DFT results

| compound | space group | system | theory | remark | highest-frequency Γ mode without LO–TO splitting [cm⁻¹] |
|---|---|---|---|---|---|
| monoclinic Rb<sub>2</sub>ZrClI<sub>3</sub>Br<sub>2</sub> | Cm, monoclinic | [001] axis strained uniaxially by +3% | GGA-PBEsol | without LO-TO splitting | 295 |
| Te2P2S | R-3m | - | rVV10 | without LO-TO splitting | 315 |
| tetragonal Tl<sub>2</sub>SbBi | I-42d, tetragonal | - | r²SCAN | without LO-TO splitting | 140 |
| trigonal Co<sub>3</sub>Ag<sub>2</sub>Cu<sub>3</sub> | P3m1, trigonal | - | GGA-PBEsol | without LO-TO splitting | 307 |